We ran PBEsol on a freestanding sheet of VSnS₄ (+1.5% in-plane biaxial strain) and found that its electronic DOS in a window of about ±0.2 eV centered on the Fermi energy is 0.405 states/eV per atom, its electron spin polarization in an energy window around EF is 56.46 %, its largest local magnetic moment (spin contribution) is 0.700 μB, its strain energy Es is 3.970 meV per atom and its average in-plane stress σ2D (+ tensile, − compressive) is 1.278 N/m.